First-principles data

At the hybrid DFT (HSE06) level, a complex of lanthanum on the hafnium site and a hydrogen interstitial defect in o-hafnium oxide (No. 29) (charge +1, spin 1/2, about C1 symmetry, nucleus: Hf with 7 O at 2.02 to 2.29 Å, 2.09 Å from the atom with the most spin) (remark: a lower, rearranged state exists; the electron may be partly the host's own; the isotropic part lacks core polarization) shows a smallest-magnitude principal value of the ¹⁷⁷Hf hyperfine tensor of -23.8 MHz, a hafnium-177 hyperfine interaction tensor eigenvalue with the middle absolute value of -25.2 MHz and a ¹⁷⁷Hf A-tensor eigenvalue of largest magnitude of -27.5 MHz.